Computed values

Compound	Symmetry	System	Method	Remark	Result
Ta17TiMnLi17O36	Cm	-	r2SCAN	the magnetic order is undecided	largest site-resolved magnetic moment 4.09 μB; saturation magnetic polarisation Js 0.08 T
sodium zinc aluminum telluride NaZn2AlTe4	I-4	-	r2SCAN	-	theoretical density 4.60 g cm⁻³; energy relative to competing phases 66 meV per atom; E_coh 2.72 eV/atom
Mg3Al14O24	Cm	neutral Al vacancy, Al-rich	r2SCAN	-	E_f 11.94 eV
cesium nickel platinum germanide Cs2NiPt3Ge4	P1	-	r2SCAN	-	incompressibility 39 GPa